DFT results

Within r2SCAN meta-GGA, Se substituting for S (next to 1 Mg and 3 Zn) in MgZn3S2Te2 in Pm (1 in 8) is found to have an energy of substitution of 0.21 eV. Within r2SCAN+SOC, rhombohedral La2PtSe in R-3m is found to have a N(E) within ~0.4 eV of E_F of 0.653 states/eV per atom. monoclinic ordered PdGe0.25Si0.75 in Pm was studied in r2SCAN+rVV10, where its N(E) within ~0.4 eV of E_F equals 0.263 states/eV per atom. Within HSE06 hybrid DFT, the neutral H vacancy in cubic H6KRhSr in F-43m (36-atom supercell, referenced to the pure elements) (remark: doubtful: it includes the strain energy of another functional's geometry) is found to have a formation energy of 1.40 eV.